DFT results

r2SCAN run on ScHfCu6 (Pmm2) finished: occupation n_3d per Sc atom = 2.0, occupied Sc 3d band center relative to the Fermi level = -2.43 eV, occupation n_5d per Hf atom = 3.4, occupied Hf 5d band center relative to the Fermi level = -2.73 eV, occupation n_3d per Cu atom = 9.7, occupied Cu 3d band center relative to the Fermi level = -3.37 eV
r2SCAN run on FeNi4Pt3 (#71) finished: stiffness coefficient c44 = 121 GPa, stiffness coefficient c55 = 125 GPa, stiffness coefficient c66 = 125 GPa
r²SCAN+rVV10 run on C10H20Cl2N2O2Si2 (#14) finished: cell volume per atom = 10 Å³ per atom
r2SCAN run on MnCo5 (#189) finished: magnetization M = 2.1 μB/atom
r2SCAN run on Sc3SbO7 (#63) finished: occupation n_2p per O atom = 5.0, mean energy of the filled oxygen 2p states measured from the valence band edge = -2.48 eV
r2SCAN run on LaPd4Zn8 (I4/mmm) finished: heat of formation = -0.5 eV/atom
r²SCAN+U run on chiolite-type Na5Cr3F14 finished: bulk modulus B0 = 47 GPa
r²SCAN+U run on ThU4O10 (#5) finished: first-neighbor distance r(U–O) = 2.30 Å, first-neighbor distance r(Th–O) = 2.40 Å
r2SCAN run on Sc4Ru2Zn (R-3m) finished: occupation n_3d per Sc atom = 1.9, occupied Sc 3d band center relative to the Fermi level = -1.74 eV, occupation n_4d per Ru atom = 7.7, occupied Ru 4d band center relative to the Fermi level = -2.00 eV, occupation n_3d per Zn atom = 9.9, occupied Zn 3d band center relative to the Fermi level = -7.45 eV
r²SCAN+rVV10 run on Tm2Te5O13 (#2) finished: ⟨V_Bader⟩(Tm) = 12.0 Å³, ⟨V_Bader⟩(Te) = 17.4 Å³, ⟨V_Bader⟩(O) = 14.0 Å³
HSE06 run on Pb4(BO3)2(SO4) (#14) finished: calculated electronic band gap = 4.2 eV; vs experiment: band gap 4.03 eV (monoclinic)
HSE06 run on ordered SrZr0.5Ti0.5O3 (#225) finished: calculated electronic band gap = 4.0 eV